Calculated properties

La4C4SO3 (Cm) / DFT-r2SCAN (remark: doubtful) / hole mass (harmonic mean over directions) 1.626 m_e
orthorhombic Rb<sub>3</sub>K<sub>3</sub>OTe<sub>2</sub> (Fmm2) / BEEF-vdW / energy of formation -1.05 eV per atom
monoclinic AgSbS (C2/m) / DFT (LDA) (remark: doubtful: it relaxed to a cell whose proportions differ from the given one's by over 8%) / lowest optical phonon at the zone centre (negative if imaginary) 26.55 cm⁻¹
IrCoGeSi (Pmn21), on the lattice of IrPdGeSi / DFT-r2SCAN / calculated band gap 0.00 eV